C2/m β-Ga2O3 with 2.78% F-for-O substitution (1.6×10²¹ dopants per cm³), neutral impurity under periodic boundary conditions, site surrounded by 3 Ga (1 being tetrahedral), site-symmetry group m (Cs), cell held at the undoped r2SCAN lattice, without spin-orbit coupling; HSE06 on r2SCAN geometries (remark: not checked against measurements; another form is close in energy, and other methods may prefer it); root-mean-square matrix element for electron scattering by dopants, multiplied by the cell volume, at wavevector transfer 0.67 Å⁻¹ and 1.21 eV from the band edge: 55 eV Å³
arsenic-doped 3C-SiC (F-43m) with [As_C] = 7.6×10²⁰ cm⁻³ (1.56% of that sublattice), periodic dopants in charge state q = 0, undoped lattice parameters from r2SCAN, w/o SOC; HSE06 on r2SCAN geometries (remark: not checked against measurements); root-mean-square matrix element for electron scattering by dopants, multiplied by the cell volume, at wavevector transfer 1.44 Å⁻¹ and 0.00 eV from the band edge: 110 eV Å³
InGaZnO4 (R3m) with Nb on 11.1% of the Zn sites (1.4×10²¹ cm⁻³), crystal with Ga and Zn in separate layers, periodic array of neutral dopants, at the undoped r2SCAN lattice, no spin-orbit coupling; TASK on r2SCAN geometries (remark: not checked against measurements); root-mean-square matrix element for electron scattering by dopants, multiplied by the cell volume, at wavevector transfer 0.73 Å⁻¹ and 1.51 eV from the band edge: 17 eV Å³
R3m InGaZnO4 with 25% of the Zn atoms replaced by Ti (3.1×10²¹ cm⁻³), crystalline, Ga and Zn in distinct layers, ordered neutral dopants, lattice constants fixed at pristine r2SCAN values, SOC neglected; LAK on r2SCAN geometries (remark: not checked against measurements; dopant states pin the Fermi level, so the carrier count is an estimate); root-mean-square matrix element for electron scattering by dopants, multiplied by the cell volume, at wavevector transfer 1.12 Å⁻¹ and 2.69 eV from the band edge: 8 eV Å³
3C-SiC (F-43m) with Bi on 3.7% of the C sites (1.8×10²¹ cm⁻³), periodic array of neutral dopants, at the undoped r2SCAN lattice, no spin-orbit coupling; HSE06 on r2SCAN geometries (remark: not checked against measurements); root-mean-square matrix element for electron scattering by dopants, multiplied by the cell volume, at wavevector transfer 0.96 Å⁻¹ and 0.89 eV from the band edge: 150 eV Å³
Sn-doped Si (Fd-3m, 7.7×10²⁰ cm⁻³, 1.56 at.% substitutional Sn), periodic dopants in charge state q = 0, undoped lattice parameters from r2SCAN, w/o SOC; LAK on r2SCAN geometries (remark: not checked against measurements); root-mean-square matrix element for electron scattering by dopants, multiplied by the cell volume, at wavevector transfer 0.58 Å⁻¹ and 0.04 eV from the band edge: 9 eV Å³
Si (Fd-3m) with Sb on 0.463% of the Si sites (2.3×10²⁰ cm⁻³), periodic array of neutral dopants, at the undoped r2SCAN lattice, no spin-orbit coupling; r2SCAN (remark: not checked against measurements); root-mean-square matrix element for electron scattering by dopants, multiplied by the cell volume, at wavevector transfer 0.39 Å⁻¹ and 0.00 eV from the band edge: 16 eV Å³
C2/m β-Ga2O3 with 8.33% W-for-Ga substitution (3.2×10²¹ dopants per cm³), neutral dopant in a periodic supercell, site coordinated by 6 O, undoped r2SCAN lattice parameters, Cs site symmetry, without SOC; r2SCAN (remark: not checked against measurements; dopant states pin the Fermi level, so the carrier count is an estimate); root-mean-square matrix element for electron scattering by dopants, multiplied by the cell volume, at wavevector transfer 0.87 Å⁻¹ and 1.74 eV from the band edge: 19 eV Å³
SiGe (space group F-43m) doped with 3.7×10²⁰ cm⁻³ Sn occupying 1.56% of the Ge sublattice, periodically doped ordered alloy, neutral impurities, r2SCAN cell parameters from before doping, excluding SOC; HSE06 on r2SCAN geometries (remark: not checked against measurements); root-mean-square matrix element for electron scattering by dopants, multiplied by the cell volume, at wavevector transfer 0.57 Å⁻¹ and 0.04 eV from the band edge: 12 eV Å³
Cl-doped β-Ga2O3 (C2/m, 1.67% of O sites substituted, 9.5×10²⁰ cm⁻³), periodic array of neutral dopants, site beside 3 Ga (1 of them tetrahedral), at the undoped r2SCAN lattice, no spin-orbit coupling; HSE06 on r2SCAN geometries (remark: not checked against measurements); root-mean-square matrix element for electron scattering by dopants, multiplied by the cell volume, at wavevector transfer 0.67 Å⁻¹ and 1.19 eV from the band edge: 36 eV Å³
ZnO (P63mc) with Zr on 6.25% of the Zn sites (2.6×10²¹ cm⁻³), periodic array of neutral dopants, at the undoped r2SCAN lattice, no spin-orbit coupling; HSE06 on r2SCAN geometries (remark: not checked against measurements); root-mean-square matrix element for electron scattering by dopants, multiplied by the cell volume, at wavevector transfer 0.60 Å⁻¹ and 1.05 eV from the band edge: 35 eV Å³
ZnO (P63mc) with Sr on 6.25% of the Zn sites (2.6×10²¹ cm⁻³), periodic array of neutral dopants, at the undoped r2SCAN lattice, no spin-orbit coupling; TASK on r2SCAN geometries (remark: not checked against measurements); root-mean-square matrix element for electron scattering by dopants, multiplied by the cell volume, at wavevector transfer 0.60 Å⁻¹ and 1.05 eV from the band edge: 73 eV Å³
Si (Fd-3m) with C on 1.56% of the Si sites (7.7×10²⁰ cm⁻³), periodic array of neutral dopants, at the undoped r2SCAN lattice, no spin-orbit coupling; LAK on r2SCAN geometries (remark: not checked against measurements); root-mean-square matrix element for electron scattering by dopants, multiplied by the cell volume, at wavevector transfer 0.58 Å⁻¹ and 0.04 eV from the band edge: 24 eV Å³
P63mc phase of ZnO incorporating 1.2×10²¹ Ti atoms per cm³ in place of 2.78% of its Zn atoms, periodic dopants in charge state q = 0, undoped lattice parameters from r2SCAN, w/o SOC; LAK on r2SCAN geometries (remark: not checked against measurements); root-mean-square matrix element for electron scattering by dopants, multiplied by the cell volume, at wavevector transfer 0.60 Å⁻¹ and 1.05 eV from the band edge: 18 eV Å³
R3m InGaZnO4 with 25% of the Zn atoms replaced by Be (3.1×10²¹ cm⁻³), crystalline, Ga and Zn in distinct layers, ordered neutral dopants, lattice constants fixed at pristine r2SCAN values, SOC neglected; r2SCAN (remark: not checked against measurements); root-mean-square matrix element for electron scattering by dopants, multiplied by the cell volume, at wavevector transfer 1.12 Å⁻¹ and 2.69 eV from the band edge: 18 eV Å³
β-Ga2O3 (C2/m) with I on 2.78% of the O sites (1.6×10²¹ cm⁻³), periodic array of neutral dopants, site beside 3 Ga (1 of them tetrahedral), at the undoped r2SCAN lattice, no spin-orbit coupling; HSE06 on r2SCAN geometries (remark: not checked against measurements; forms that distort the whole host were lower); root-mean-square matrix element for electron scattering by dopants, multiplied by the cell volume, at wavevector transfer 0.67 Å⁻¹ and 1.21 eV from the band edge: 91 eV Å³
Sn-doped Ge (Fd-3m, 2.0×10²⁰ cm⁻³, 0.463 at.% substitutional Sn), periodically repeated neutral dopants, lattice constants fixed at the undoped r2SCAN values, no SOC, L-point conduction band edge; r2SCAN (remark: not checked against measurements); root-mean-square matrix element for electron scattering by dopants, multiplied by the cell volume, at wavevector transfer 1.11 Å⁻¹ and 0.03 eV from the band edge: 35 eV Å³
InAs (space group F-43m) doped with 6.6×10²⁰ cm⁻³ Te occupying 3.7% of the As sublattice, periodic doping, neutral charge state, lattice vectors held at pristine r2SCAN+rVV10 values, SOC off; r2SCAN (remark: not checked against measurements); root-mean-square matrix element for electron scattering by dopants, multiplied by the cell volume, at wavevector transfer 0.60 Å⁻¹ and 1.21 eV from the band edge: 23 eV Å³
ZnO (P63mc) with Al on 6.25% of the Zn sites (2.6×10²¹ cm⁻³), periodic array of neutral dopants, at the undoped r2SCAN lattice, no spin-orbit coupling; r2SCAN (remark: not checked against measurements); root-mean-square matrix element for electron scattering by dopants, multiplied by the cell volume, at wavevector transfer 0.60 Å⁻¹ and 1.05 eV from the band edge: 14 eV Å³
Sb-doped Ge (Fd-3m, 2.0×10²⁰ cm⁻³, 0.463 at.% substitutional Sb), periodically repeated neutral dopants, lattice constants fixed at the undoped r2SCAN values, no SOC, L-point conduction band edge; LAK on r2SCAN geometries (remark: not checked against measurements); root-mean-square matrix element for electron scattering by dopants, multiplied by the cell volume, at wavevector transfer 1.11 Å⁻¹ and 0.03 eV from the band edge: 21 eV Å³
InGaZnO4 (R3m) with Tl on 25% of the Ga sites (3.1×10²¹ cm⁻³), crystal with Ga and Zn in separate layers, periodic array of neutral dopants, at the undoped r2SCAN lattice, no spin-orbit coupling; HSE06 on r2SCAN geometries (remark: not checked against measurements); root-mean-square matrix element for electron scattering by dopants, multiplied by the cell volume, at wavevector transfer 1.12 Å⁻¹ and 2.69 eV from the band edge: 130 eV Å³
R3m InGaZnO4 with 25% of the In atoms replaced by La (3.1×10²¹ cm⁻³), crystalline, Ga and Zn in distinct layers, ordered neutral dopants, lattice constants fixed at pristine r2SCAN values, SOC neglected; LAK on r2SCAN geometries (remark: not checked against measurements); root-mean-square matrix element for electron scattering by dopants, multiplied by the cell volume, at wavevector transfer 1.12 Å⁻¹ and 2.69 eV from the band edge: 17 eV Å³
bismuth-doped 3C-SiC (F-43m) with [Bi_C] = 7.6×10²⁰ cm⁻³ (1.56% of that sublattice), periodic dopants in charge state q = 0, undoped lattice parameters from r2SCAN, w/o SOC; r2SCAN (remark: not checked against measurements); root-mean-square matrix element for electron scattering by dopants, multiplied by the cell volume, at wavevector transfer 1.44 Å⁻¹ and 0.00 eV from the band edge: 190 eV Å³
H-doped β-Ga2O3 (C2/m, 1.67% of O sites substituted, 9.5×10²⁰ cm⁻³), neutral impurity under periodic boundary conditions, site surrounded by 3 Ga (1 being tetrahedral), site-symmetry group m (Cs), cell held at the undoped r2SCAN lattice, without spin-orbit coupling; LAK on r2SCAN geometries (remark: not checked against measurements; another form is close in energy, and other methods may prefer it); root-mean-square matrix element for electron scattering by dopants, multiplied by the cell volume, at wavevector transfer 0.67 Å⁻¹ and 1.19 eV from the band edge: 100 eV Å³